Simulation summary

An O atom (bonded to 1 In and 2 Ga at 1.81 to 2.10 Å) in amorphous In-Ga-O with In:Ga = 3:1 (quenched sample no. 2, free of defects) was studied in HSE06 on r2SCAN geometries (remark: such values missed their lab check; a learned potential made the glass), where its quadrupole coupling C_Q of ¹⁷O equals 4.99 MHz.